Computed values

According to MACE-MPA-0 (machine-learned potential), TiVNi2SiGe3 (C2/m) has a ΘD (elastic) of 342.2 K. At the PBEsol level, Mg2YPd intermetallic (Cmcm) shows a ΘD (elastic) of 297.9 K. At the PET-OMAD-S (machine-learned potential) level, the strontium calcium vanadium oxide Sr3Ca3V4O14 (Cmmm) shows a ΘD (elastic) of 630.8 K. According to PET-OMat-S (machine-learned potential), the hafnium titanium molybdenum nitride Hf5TiMo2N8 (P2/m) has a ΘD (elastic) of 459.7 K. According to PBEsol, RbTeS2 (P1) has a ΘD (elastic) of 141.6 K. According to PBEsol, the molybdenum indium oxide MoInO4 (Cmmm) has a ΘD (elastic) of 516.8 K. According to EAM (force field), Fe2Pt5Ni3 (C2/m) has a ΘD (elastic) of 260.5 K. According to MACE-MPA-0 (machine-learned potential), TiTeSe4O12 (P-1) has a ΘD (elastic) of 286.7 K.